[r²SCAN+rVV10] SiMe4 adsorbed on α-quartz SiO2(0001) with 9.7 geminal silanols per nm², coverage 0.70 per nm², intact (remark: this method missed its lab check): adsorption energy, negative when adsorption is favourable = -0.35 eV